First-principles data

compound; symmetry; system; theory; theoretical band gap E_g [eV]
orthorhombic ScAu2Si; Cmcm; (001) face, 13.9 Å thick; HSE; 0.0
SrTe2; I4/mcm; -; HSE; 0.9